Calculated properties

With r2SCAN, we obtain for monoclinic AgAu₂Sn₈ [C2/m] an absorption of a small sphere in water (400 to 700 nm) of 7.6 μm²/μm³ and an absorption of a small sphere in water (700 to 1350 nm) of 2.0 μm²/μm³. With r2SCAN, we obtain for BaAg6Sn6 [Immm] an absorption of a small sphere in water (400 to 700 nm) of 13 μm²/μm³ and an absorption of a small sphere in water (700 to 1350 nm) of 3.7 μm²/μm³. Calculations on tetragonal Y₂Pt₃CuGa₄ [P4̄m2] with r2SCAN yield an absorption of a small sphere in water (400 to 700 nm) of 26 μm²/μm³ and an absorption of a small sphere in water (700 to 1350 nm) of 4.6 μm²/μm³. With r2SCAN, we obtain for tetragonal Sr₅Au₄Sn [P4/mmm] an absorption of a small sphere in water (400 to 700 nm) of 37 μm²/μm³ and an absorption of a small sphere in water (700 to 1350 nm) of 6.9 μm²/μm³. With r2SCAN, we obtain for orthorhombic YMg₂Sn₂ [Cmcm] an absorption of a small sphere in water (400 to 700 nm) of 12 μm²/μm³ and an absorption of a small sphere in water (700 to 1350 nm) of 4.8 μm²/μm³. Calculations on NaPd2Ge2 [I4/mmm] with r2SCAN yield an absorption of a small sphere in water (400 to 700 nm) of 27 μm²/μm³ and an absorption of a small sphere in water (700 to 1350 nm) of 6.6 μm²/μm³. With r2SCAN, we obtain for monoclinic Cu₂Au₂Ga [C2/c] an absorption of a small sphere in water (400 to 700 nm) of 22 μm²/μm³ and an absorption of a small sphere in water (700 to 1350 nm) of 2.5 μm²/μm³. With r2SCAN, we obtain for Rh7Al [Fm-3m] an absorption of a small sphere in water (400 to 700 nm) of 9.9 μm²/μm³ and an absorption of a small sphere in water (700 to 1350 nm) of 1.8 μm²/μm³.